DFT results

When O (C2/m) is calculated with r2SCAN, the calculated minimum direct energy gap is 1.43 eV.
We ran r2SCAN+rVV10 on PbO2 (R-3m) and found that its density is 10.26 g/cc, its formation energy with respect to competing phases is 104 meV atom⁻¹, its cohesive energy (E_coh) is 3.86 eV atom⁻¹ and its N(EF) is 0.04 per eV per atom. As measured, PbO2 (P42/mnm) has a cohesive energy of 3.34 eV per atom (heats of formation). As measured, PbO2 (phase not stated) has a density of 9375 kg/m³ (tetragonal).